Calculated properties

Rb3YF7 [Cm] was studied in r2SCAN, where its distance to the valence top of the other spin equals 0.03 eV.

Within r2SCAN, Al1 Pd2 [No. 62] is found to have a mean Bader basin volume (Pd) of 18.4 Å³ and a mean Bader basin volume (Al) of 6.1 Å³.

Within r²SCAN+rVV10, Cs2IrI2Cl4 [I4/mmm] is found to have a theoretical band gap of 0.00 eV.

Within r2SCAN, Ba1 O6 Sr2 U1 [No. 7] is found to have an electrons per atom (filled shells, Ba 5p) of 5.9, a band centre from the valence band top (filled shells, Ba 5p) of -10.51 eV, an electrons per atom (filled shells, U 6d) of 1.8, a band centre from the valence band top (filled shells, U 6d) of -2.68 eV, an electrons per atom (filled shells, U 5f) of 2.5 and a band centre from the valence band top (filled shells, U 5f) of -1.49 eV.